r2SCAN meta-GGA predicts that BaPtSi3 (I4mm) has a calculated density of 7.01 g/cm3, an energy relative to competing phases of 6 meV/atom and a N(EF) of 0.32 per eV per atom. r2SCAN meta-GGA predicts that ScCoSi3 (Cmmm) has a K0 of 139 GPa. DFT (PBE) predicts that ZrNi3B2 (P-62m) has a formation energy from the elements of -0.46 eV per atom. HSE06 hybrid DFT predicts that Na6BiAs (P-6m2) has a formation energy from the elements of -0.45 eV per atom. DFT (PBE) predicts that K4HgBi2 (R-3m) has a formation energy from the elements of -0.40 eV per atom. r2SCAN meta-GGA gives PaCl4 (I41/amd) a largest atomic magnetic moment of 0.92 μB, a magnetisation μ0M of 0.00 T and an energy gain of the FM state over the most stable alternative spin configuration of -2 meV per magnetic atom. r2SCAN meta-GGA predicts that pyrochlore Mn2In2O7 has a calculated energy gap of 1.35 eV. r²SCAN+rVV10 predicts that CdInGaS4 (R3m) has a calculated density of 4.38 g/cm3, an energy relative to competing phases of 87 meV/atom and a cohesive energy of the solid of 3.50 eV per atom. As measured, CdInGaS4 (hexagonal) has a density of 4.23 g/cm³. r²SCAN+rVV10 predicts that K2AgFeI6 (P21/c) has a calculated energy gap of 0.46 eV. r2SCAN meta-GGA gives HfAs2 (Pnma) a net magnetic moment μ of 0.00 μB/atom. DFT (PBE) predicts that K4Fe4O7Cl2 (P-3) has a largest atomic magnetic moment of 3.18 μB, a magnetisation μ0M of 0.00 T and an energy gain of the FM state over the most stable alternative spin configuration of -641 meV per magnetic atom. r2SCAN meta-GGA gives Gd4N2Se3 (C2/m) a calculated energy gap of 1.65 eV. r²SCAN+rVV10 predicts that Tl2MgNiCl6 (P4/mmm) has a calculated density of 5.09 g/cm3, an energy relative to competing phases of 27 meV/atom and a cohesive energy of the solid of 3.42 eV per atom. r²SCAN+U predicts that Li2MnF4 (C2/m) has an average volume per atom of 10.8 Å³/atom. r2SCAN meta-GGA gives Sc5NiSi2 (Amm2) a net magnetic moment μ of 0.00 μB/atom. r²SCANh gives tetragonal LiInO2 a net magnetic moment μ of 0.00 μB/atom.